{"compound": "Mg2CrV3O11", "space_group": "No. 2", "method": "r2SCAN+U shifted to the HSE06 gap", "refractive index at 589 nm (at 34° from c)": 2.08, "refractive index at 589 nm (at 12° from b)": 2.14, "refractive index at 589 nm (at 54° from a)": 2.18}